{"formula": "tetragonal BTO", "case": "Sc_{Ti}", "xc": "r2SCAN", "remark": "the perfect host is probably unstable at 0 K", "number of unpaired spins in charge state +1": 0.0, "number of unpaired spins in charge state 0": 1, "number of unpaired spins in charge state -1": 0.0}
{"formula": "MgAl2O4 spinel", "sg": "Fd-3m", "case": "Ce on Al's site", "xc": "r2SCAN", "remark": "the spin is unsure", "number of unpaired spins in charge state +1": 0.0, "number of unpaired spins in charge state 0": 1, "number of unpaired spins in charge state -1": 2, "Ce local moment for q = 0 (PAW sphere) [μ_B]": 0.97, "Ce local moment for q = -1 (PAW sphere) [μ_B]": 1.24}
{"formula": "GaAl₇N₈ (gallium aluminum nitride)", "sg": "Cm", "case": "Br_{N}, ordered alloy, 4b site with 3 Al and 1 Ga nearest neighbors at an average distance of 1.90 Å", "xc": "r2SCAN", "number of unpaired spins in charge state +1": 1, "Br local moment for q = +1 (PAW sphere) [μ_B]": 0.00}
{"formula": "GeAsSe", "sg": "Pnna", "case": "interstitial P", "xc": "r²SCAN+rVV10", "remark": "the spin is unsure; a lower state may be missing; the guest may have taken a host atom's site", "number of unpaired spins in charge state +1": 0.0}
{"formula": "Al2SbAs", "sg": "P-4m2", "case": "Ir on Al's site, an ordered alloy", "xc": "r²SCAN+rVV10", "remark": "the spin is unsure", "number of unpaired spins in charge state +2": 0.0, "number of unpaired spins in charge state +1": 1, "number of unpaired spins in charge state 0": 0.0, "number of unpaired spins in charge state -1": 1, "Ir local moment for q = +1 (PAW sphere) [μ_B]": 0.33, "Ir local moment for q = -1 (PAW sphere) [μ_B]": 0.42}
{"formula": "orthorhombic Sb2Se3", "sg": "Pnma", "case": "interstitial Ru", "xc": "r²SCAN+rVV10", "remark": "the spin is unsure; a lower state may be missing", "number of unpaired spins in charge state +3": 1, "number of unpaired spins in charge state +2": 0.0, "number of unpaired spins in charge state -2": 0.0, "Ru local moment for q = +3 (PAW sphere) [μ_B]": 0.63}
{"formula": "InAl₃As₄ (indium aluminum arsenide)", "sg": "P-43m", "case": "Sn_{Al}, chemically ordered alloy", "xc": "r2SCAN", "number of unpaired spins in charge state +1": 0.0, "number of unpaired spins in charge state 0": 1}
{"formula": "ferroelectric lithium niobate", "sg": "R3c", "case": "Agᵢ", "xc": "r2SCAN", "remark": "the spin is unsure; a lower state may be missing", "number of unpaired spins in charge state 0": 1}
{"formula": "GaAlSb₂ (gallium aluminum antimonide)", "sg": "P-4m2", "case": "Znᵢ, chemically ordered alloy", "xc": "r²SCAN+rVV10", "remark": "a lower state may be missing", "number of unpaired spins in charge state +2": 0.0, "number of unpaired spins in charge state +1": 1, "number of unpaired spins in charge state 0": 0.0}
{"formula": "YAl3N4", "sg": "Cm", "case": "Re on Al's site, an ordered alloy, on the 2a site with 4 N neighbours at a mean 1.96 Å", "xc": "r2SCAN", "remark": "the spin is unsure", "number of unpaired spins in charge state -2": 0.0, "Re local moment for q = +3 (PAW sphere) [μ_B]": 0.61, "Re local moment for q = +2 (PAW sphere) [μ_B]": 1.24, "Re local moment for q = +1 (PAW sphere) [μ_B]": 0.75, "Re local moment for q = 0 (PAW sphere) [μ_B]": 1.36, "Re local moment for q = -1 (PAW sphere) [μ_B]": 0.69}
{"formula": "silicon carbodiimide nitride (Si₂CN₄)", "sg": "Aea2", "case": "Ptᵢ", "xc": "r2SCAN", "remark": "the spin is unsure; a lower state may be missing", "number of unpaired spins in charge state +2": 0.0, "number of unpaired spins in charge state 0": 0.0, "number of unpaired spins in charge state -2": 0.0, "number of unpaired spins in charge state -3": 1, "Pt local moment for q = -3 (PAW sphere) [μ_B]": 0.20}
{"formula": "tetragonal PbTiO3", "sg": "P4mm", "case": "Pt on Pb's site", "xc": "r2SCAN", "remark": "the spin is unsure", "number of unpaired spins in charge state +2": 0.0, "number of unpaired spins in charge state +1": 1, "number of unpaired spins in charge state 0": 0.0, "Pt local moment for q = +1 (PAW sphere) [μ_B]": 0.51}